Formula; Symmetry; Theory; Remark; Result
Ni2FeSe4; C2/m; r2SCAN meta-GGA; -; "highest magnetic moment on any atom 3.31 Bohr magnetons; magnetization 0.16 T; spin polarization ratio at the Fermi energy (absolute value) 62 %; E(lowest non-FM order) − E(FM) 25 meV per magnetic atom"
Ac2RuO6; P21/c; r2SCAN meta-GGA; the magnetic order is undecided; "highest magnetic moment on any atom 1.02 Bohr magnetons; magnetization 0.17 T; E(lowest non-FM order) − E(FM) 2 meV per magnetic atom"